DFT results

- tetragonal Al1 Cu2 Ga1 Te4 [I4̄], -1.2% [100] uniaxial strain: PBE+D3(BJ) hole mass (harmonic mean over directions) 0.127 m_e